Calculated properties

ScRh₇ in Fm-3m, No. 225
functional: r²SCAN
zz component of the Sc electric-field-gradient tensor in its principal axis system: 0.00 ×10²¹ V/m²

Ba3ReO5Cl2 in Cmcm
functional: r²SCAN
shortest Re–O bond length: 1.71 angstrom
shortest Ba–O bond length: 2.62 angstrom
shortest Ba–Cl bond length: 3.18 angstrom